formula  case  theory  remark  atom-to-atom spread (1σ) of the initial-state O 1s shift [eV]  most negative initial-state O 1s XPS chemical shift from the mean binding energy [eV]  largest positive deviation of the initial-state O 1s core-electron binding energy (CEBE) from its mean over the atoms [eV]
amorphous In-Ga-Zn oxide (In:Ga:Zn = 2:1:3)  90 O atoms, defect-free, quenched sample 4  r²SCAN  not checked against measurements; a learned potential made the glass  0.36  -0.78  0.77